First-principles data

Compound & Functional & Remark & Result \\
\hline
cubic YB6 (110) grown on cubic PbTiO3 (100) & r²SCAN+rVV10 & this method failed a lab check: work of separation & interface separation energy 2.19 J/m2 \\
F-43m GaP(110) on F-43m SiC(110) & r²SCAN+rVV10 & - & interface separation energy 2.42 J/m2; smallest cross-interface atomic separation 1.89 Å; dipole potential step across the interface -0.255 eV \\
P63/mmc PtSb(10-10) on Pnma NiSi(001) & r²SCAN+rVV10 & - & interface separation energy 1.84 J/m2; smallest cross-interface atomic separation 2.35 Å; CPD 0.0352 eV \\
rhombohedral AgScO2 (01-12) grown on cubic KCl (100) & r²SCAN+rVV10 & - & interface separation energy 0.474 J/m2; smallest cross-interface atomic separation 2.74 Å; dipole potential step across the interface 0.948 eV \\
CsCl-type HoHg (110) grown on γ-Sr2GeSe4 (010) & r²SCAN+rVV10 & this method failed a lab check: work of separation & interface separation energy 1.91 J/m2 \\
Fm-3m Rb2PtCl6(110) on Fd-3m Ge(110), fit 2 & r²SCAN+rVV10 & - & interface separation energy 0.529 J/m2; smallest cross-interface atomic separation 2.24 Å; dipole potential step across the interface 1.40 eV \\
cubic SiGe (110) grown on SiC (110) (F-43m) & r²SCAN+rVV10 & - & interface separation energy 3.01 J/m2; smallest cross-interface atomic separation 1.88 Å; dipole potential step across the interface 0.187 eV \\
orthorhombic YGe3 (021) grown on cubic SiGe (110) & r²SCAN+rVV10 & this method failed a lab check: work of separation & interface separation energy 1.77 J/m2 \\